First-principles data

[r2SCAN+rVV10] Ag2MgSe4Sn in #121: volumetric mass density = 5.19 g/cc, energy above the lowest-energy combination of other phases = 32 meV/atom, cohesive energy of the solid = 3.35 eV/atom
[r2SCAN] AlB4C6N2 in #38: volume = 11 Å3/atom
[r2SCAN] BiO3Sc (10-10) in #161: specific surface energy = 1.0 J m⁻²
[HSE06] LiNa11Nb4O17 in #8: volume = 12 Å3/atom